r²SCAN predicts that K2BiCl6 (P21/c) (spin polarisation off) has a density of 3.06 g/cm³, a cohesive energy of 2.83 eV/atom and a states at Fermi level of 0.76 per eV per atom.

r2SCAN+U gives LiCrO2 (Fd-3m) a density of 4.34 g/cm³.

r²SCAN gives Na2RhO3 (C2/m) a density of 4.93 g/cm³, an energy above competing phases of -37 meV/atom, a cohesive energy of 4.09 eV/atom and a states at Fermi level of 0.14 per eV per atom.

r2SCAN+rVV10 gives NaBa2InS4 (Ama2) a density of 4.33 g/cm³, an energy above competing phases of 54 meV/atom and a cohesive energy of 4.30 eV/atom.

r²SCAN predicts that chalcopyrite CuGaTe2 has a density of 5.90 g/cm³, an energy above competing phases of -54 meV/atom and a cohesive energy of 3.16 eV/atom. In experiments on it, the density is 5.95 g/cm³ (chalcopyrite, 298 K) and the cohesive energy is 3.239 eV per atom (heat of atomization).

r2SCAN+U predicts that perovskite ErVO3 has a density of 8.05 g/cm³ and an energy above competing phases of -37 meV/atom.

r2SCAN+U gives NaNiAsO4 (R-3) a density of 3.91 g/cm³.

r2SCAN+U predicts that MoIBr2 (Cmcm) has a density of 4.42 g/cm³.

r2SCAN+rVV10 gives TiPtSi (F-43m) a density of 8.97 g/cm³, an energy above competing phases of 35 meV/atom and a cohesive energy of 6.32 eV/atom.

r²SCAN predicts that OsReO4 (C2/m) has a density of 11.39 g/cm³, a cohesive energy of 5.81 eV/atom and a states at Fermi level of 0.409 per eV per atom.

r2SCAN+rVV10 gives PbPoS3 (Pnma) a density of 6.54 g/cm³, an energy above competing phases of 22 meV/atom and a cohesive energy of 3.27 eV/atom.

r²SCAN predicts that Ba3MoO6 (P21/c) has a density of 5.94 g/cm³, an energy above competing phases of 23 meV/atom and a cohesive energy of 5.67 eV/atom.

r²SCAN gives Ni2CoGaSe4 (Cm) a density of 5.57 g/cm³ and a cohesive energy of 3.76 eV/atom.

r²SCAN gives Hg4Bi5 (R-3m) a density of 11.67 g/cm³, an energy above competing phases of 107 meV/atom, a cohesive energy of 1.37 eV/atom and a states at Fermi level of 0.44 per eV per atom.

r²SCAN predicts that Ba2SrV2O8 (C2/m) has a density of 4.11 g/cm³, an energy above competing phases of 120 meV/atom and a cohesive energy of 5.94 eV/atom.

r2SCAN+U gives NaFeF3 (Cmcm) a density of 3.85 g/cm³ and an energy above competing phases of 5 meV/atom.

GGA-PBEsol predicts that Tm2Ir3Cu (R-3m) has a density of 16.30 g/cm³ and a states at Fermi level of 0.73 per eV per atom.

r²SCAN predicts that AlTiTaO6 (P42nm) has a density of 6.29 g/cm³, an energy above competing phases of 25 meV/atom and a cohesive energy of 6.92 eV/atom.

PBE+U gives KCoO2 (I-42d) a density of 3.32 g/cm³. In experiments on KCoO2 (tetragonal, P4/nmm), the density is 3.65 g/cm³ (powder, directly measured, not X-ray density).

r²SCAN predicts that LiGa3 (Pm-3m) has a density of 5.61 g/cm³, an energy above competing phases of 91 meV/atom, a cohesive energy of 2.68 eV/atom and a states at Fermi level of 0.28 per eV per atom.

GGA-PBE predicts that KNaMgTe2 (Ima2) has a density of 3.20 g/cm³ and a cohesive energy of 2.62 eV/atom.

r²SCAN gives CsTl2Br2Cl (I4/mmm) a density of 5.21 g/cm³, an energy above competing phases of 14 meV/atom and a cohesive energy of 2.85 eV/atom.

GGA-PBE predicts that LiSc3Mg3Ga2 (P-62m) has a density of 3.20 g/cm³, an energy above competing phases of 53 meV/atom, a cohesive energy of 2.92 eV/atom and a states at Fermi level of 0.63 per eV per atom.

r²SCAN gives KMg2Fe3S7 (R3m) a density of 2.72 g/cm³, an energy above competing phases of 106 meV/atom and a cohesive energy of 3.95 eV/atom.

r²SCAN predicts that Tc2OsC (P-6m2) has a density of 13.82 g/cm³, an energy above competing phases of 14 meV/atom, a cohesive energy of 7.13 eV/atom and a states at Fermi level of 0.45 per eV per atom.

r2SCAN+rVV10 gives CsAuClF2 (I4/mmm) a density of 5.45 g/cm³, an energy above competing phases of 63 meV/atom and a cohesive energy of 3.23 eV/atom.

r2SCAN+rVV10 predicts that HoLuS3 (R32) has a density of 6.01 g/cm³.

r²SCAN predicts that LiCuFe4O8 (R3m) has a density of 4.97 g/cm³, an energy above competing phases of 58 meV/atom, a cohesive energy of 4.87 eV/atom and a states at Fermi level of 0.25 per eV per atom.

r2SCAN+rVV10 predicts that Eu2PO3N (C2/m) has a density of 7.11 g/cm³, an energy above competing phases of 38 meV/atom and a cohesive energy of 5.71 eV/atom.

r2SCAN+rVV10 gives ZrVCrAl (F-43m) a density of 5.54 g/cm³, an energy above competing phases of -35 meV/atom and a cohesive energy of 4.92 eV/atom.

r2SCAN+rVV10 predicts that Rb2AgInBr6 (R-3) has a density of 4.48 g/cm³, an energy above competing phases of 13 meV/atom and a cohesive energy of 2.95 eV/atom.

r2SCAN+U gives NiVF8 (P2/c) a density of 3.47 g/cm³ and an energy above competing phases of 29 meV/atom.